Computed values

compound; space group; case; functional; ⁶⁹Ga quadrupolar coupling constant C_Q [MHz]; atomic spin population (Voronoi partitioning) [electrons]
β-Ga2O3; C2/m; Ge-N pair (Ge_Ga–N_O), charge +1, spin 1/2, on the Ga site with 4 O at a mean 1.84 Å and the O site with 3 Ga at a mean 1.87 Å, about C1 symmetry, nucleus: Ga with 3 O at 1.83 to 1.86 Å and 1 N at 1.91 Å, 1.91 Å from the atom with the most spin; PBEsol on HSE06 geometries; 16.7; -0.001
GaN; -; W interstitial defect (W_i), charge +1, spin 1/2, about Cs symmetry, nucleus: Ga with 4 N at 1.88 to 1.96 Å, 3.51 Å from the atom with the most spin; r²SCAN on HSE06 geometries; 15.4; 0.006